DFT results

tetragonal RhGa4(0 0 1) in P-421c, No. 114, 13.0 Å thick film by OFR2 → density of states within about 0.2 eV of the Fermi energy 0.295 states/eV per atom
orthorhombic Ta2InSe2S2(1 0 0) in Imm2, No. 44, 5.1 Å thick film by TM → density of states within about 0.2 eV of the Fermi energy 0.395 states/eV per atom
Ba2TiMnSe6, (10-10) film, about 12 Å thick, with tellurium in place of the outermost selenium by DFT (r2SCAN) → density of states within about 0.2 eV of the Fermi energy 0.269 states/eV per atom, DOS spin polarization near EF 12.46 %, highest spin moment of any atom 3.159 μB
AuAl in I4/mcm, (110) surface, 12.3 Å film by r2SCAN+SOC (remark: doubtful) → density of states within about 0.2 eV of the Fermi energy 0.285 states/eV per atom
monoclinic MgLa2Co2(0 1 0) in C2/m, No. 12, 11.4 Å thick film by hybrid DFT (HSE06) → density of states within about 0.2 eV of the Fermi energy 0.524 states/eV per atom
tetragonal Mg3AuAg2(1 1 0) in P4/mmm, No. 123, 9.3 Å thick film by hybrid DFT (HSE06) (remark: doubtful) → density of states within about 0.2 eV of the Fermi energy 0.267 states/eV per atom
Hf4AuZnN2 in P-6m2 by hybrid DFT (HSE06) → density of states within about 0.2 eV of the Fermi energy 0.330 states/eV per atom
orthorhombic SrIrIn2(0 0 1) in Cmcm, No. 63, 16.1 Å thick film by DFT (r2SCAN) → density of states within about 0.2 eV of the Fermi energy 0.504 states/eV per atom
tetragonal TaRh(1 0 1) in P4/mmm, No. 123, 18.2 Å thick film by DFT (LDA) → density of states within about 0.2 eV of the Fermi energy 0.773 states/eV per atom
trigonal MgAu2AgAl2 in P-3m1, No. 164 by DFT (r2SCAN) → density of states within about 0.2 eV of the Fermi energy 0.244 states/eV per atom
ZrIr2Si, (001) film, about 10 Å thick (on the ordered crystal's own axes), with Co for the outermost Ir by MS-PBEl → density of states within about 0.2 eV of the Fermi energy 0.535 states/eV per atom, DOS spin polarization near EF -28.22 %, highest spin moment of any atom 1.178 μB
hexagonal Sc6Zr2Ag(10-10) in P-62m, No. 189, 7.3 Å thick film by hybrid DFT (HSE06) → density of states within about 0.2 eV of the Fermi energy 1.065 states/eV per atom
TiNbWAl in P4mm, (110) surface, 4.6 Å film by rev-vdW-DF2 → density of states within about 0.2 eV of the Fermi energy 1.237 states/eV per atom
tetragonal NbCrN(1 0 1) in P4/nmm, No. 129, 11.1 Å thick film by vdW-DF-cx → density of states within about 0.2 eV of the Fermi energy 0.557 states/eV per atom
rhombohedral SrPd2In in R-3m, No. 166 by DFT (r2SCAN) → density of states within about 0.2 eV of the Fermi energy 0.470 states/eV per atom
hexagonal Ca2VIr3(10-10) in P63/mmc, No. 194, 4.7 Å thick film by DFT (PBEsol) → density of states within about 0.2 eV of the Fermi energy 0.978 states/eV per atom